Al3NO7 in R3m by HSE06 → formation enthalpy -2.08 eV per atom